First-principles data

C on O's site next to Nb on Zr's site in monoclinic ZrO2 [P21/c] (charge 0, spin 1/2, on the O site with 4 Zr at a mean 2.21 Å, about C1 symmetry, nucleus: O with 1 Nb at 2.03 Å and 2 Zr at 2.10 to 2.16 Å, 2.74 Å from the atom with the most spin) was studied in r²SCAN on HSE06 geometries (remark: this charge is never the stable one), where its quadrupole coupling eQVzz/h of ¹⁷O equals -1.51 MHz and its net spin on the atom (in its Voronoi cell) equals 0.017 electrons.